{"formula": "TiSn₂S₆", "case": "two-dimensional (2D) nanosheet, +1.5% biaxial strain in its plane", "xc": "DFT (LDA)", "VBM depth below vacuum [eV]": 6.59}
{"formula": "MnBi₂Te₄", "case": "two-dimensional (2D) nanosheet", "xc": "SCAN", "VBM depth below vacuum [eV]": 4.83}
{"formula": "InS", "case": "sheet, -1.6% uniaxial strain in its plane, at right angles to a shortest lattice vector", "xc": "DFT-PBE", "VBM depth below vacuum [eV]": 6.39}
{"formula": "CaZnBr₄", "case": "two-dimensional (2D) nanosheet", "xc": "MS2", "VBM depth below vacuum [eV]": 7.55}
{"formula": "SnYSbTe₄", "case": "two-dimensional (2D) nanosheet", "xc": "DFT-PBE", "remark": "doubtful", "VBM depth below vacuum [eV]": 5.85}
{"formula": "Sn₃Se₄S₂", "case": "two-dimensional (2D) nanosheet, +2% uniaxial strain in its plane, at right angles to a shortest lattice vector", "xc": "DFT-r2SCAN", "VBM depth below vacuum [eV]": 6.60}
{"formula": "SnO", "case": "sheet", "xc": "DFT (LDA)", "VBM depth below vacuum [eV]": 5.59}
{"formula": "W₂MoS₆", "case": "two-dimensional (2D) nanosheet, +4.8% uniaxial strain along a shortest lattice vector", "xc": "PBE+rVV10L", "VBM depth below vacuum [eV]": 5.75}
{"formula": "Ti2SSe3", "case": "sheet", "xc": "DFT-r2SCAN", "VBM depth below vacuum [eV]": 6.35}
{"formula": "SnCdTe₂", "case": "two-dimensional (2D) nanosheet", "xc": "HSE06@PBE", "remark": "doubtful", "VBM depth below vacuum [eV]": 5.37}
{"formula": "ScAsSe2Te", "case": "sheet, on the lattice of ScSbSe2Te", "xc": "AM05", "remark": "doubtful", "VBM depth below vacuum [eV]": 4.96}
{"formula": "ordered Zr₀.₂₅Hf₀.₇₅S₂", "case": "two-dimensional (2D) nanosheet", "xc": "DFT-HSE06", "VBM depth below vacuum [eV]": 7.01}